Calculated properties

compound, system, method, remark, nuclear quadrupole coupling constant C_Q of ⁷¹Ga [MHz], η (EFG)
amorphous Ga-Zn oxide (Ga:Zn = 2:1), "Ga atom (neighbours O at 1.87, 1.87 and 1.93 Å; H at 1.55 Å; nearest metal Zn at 2.80 Å; 1.55 Å from the defect) at an O vacancy holding two H (charge 0; as two H on metals; the missing O was bonded to 2 Ga and 1 Zn; nearest metals Ga at 1.7 Å, Ga at 1.9 Å, Zn at 2.0 Å, Zn at 3.0 Å and Ga at 3.1 Å)", HSE06 on r2SCAN geometries, such values missed their lab check; a learned potential made the glass, -25.5, 0.26
a-In-Ga-O (cation ratio In:Ga = 1:2), "Ga atom (bonded to 4 O; 3.87 Å from the defect) at interstitial H (charge -1; as a hydroxyl; nearest metals Ga at 2.4 Å, In at 2.8 Å, Ga at 2.9 Å, Ga at 3.1 Å and Ga at 3.4 Å)", r2SCAN meta-GGA, "such values missed their lab check; a learned potential made the glass; metals trap two of the electrons, and in HSE06 such forms are almost never as stable as charge +1", -31.0, 0.79